First-principles data

Task: estimate the PBEsol result for MoRuIrO6 [P3m1] ((0001)-plane biaxial strain: -1.2%).
Answer: magnetic moment 0.21 μB per atom

Q: What does PBEsol give for MnNi5Cu2 [I4/mmm] (pressure: 12 GPa)?
A: The density of states within about 0.2 eV of the Fermi level is 1.155 states/eV per atom, the spin polarisation near the Fermi level is 1.72 % and the largest spin moment on one atom is 2.647 μB.